Simulation summary

| Crystal | Space group | System | Theory | Volume per atom [Å3/atom] |
|---|---|---|---|---|
| In4AlPSb4 | No. 160 | - | DFT-HSE06 | 32 |
| CuAl3P2Se2 | No. 115 | under biaxial strain of +1% in the (001) plane | DFT-r2SCAN | 21 |